Calculated properties

Compound; Space group; Theory; Calculated lowest direct bandgap [eV]
Mg2AlSi2N5; Cc; HSE06; 4.98